Calculated properties

low-density a-InGaZnO4 (ρ = 5.53 g/cm³), O atom (neighbours Zn at 1.88 Å (which has 3 O), Ga at 1.89 Å (4 O), Zn at 2.07 Å (4 O), Zn at 2.09 Å (4 O); 2.21 Å from the defect) at an O vacancy (charge +2; the missing O was bonded to 2 Ga and 3 Zn; nearest metals Zn at 2.1 Å, Ga at 2.2 Å, Zn at 2.4 Å, Zn at 2.4 Å and Ga at 2.8 Å) / LAK ΔSCF on r²SCAN geometries (remark: not checked against measurements; a learned potential made the glass; includes a lasting rearrangement of the glass; without the cell's charged background, about 0.2 eV higher per unit of positive charge) / O 1s chemical shift in binding energy, referenced to the average of all O sites in the defect-free film 1.09 eV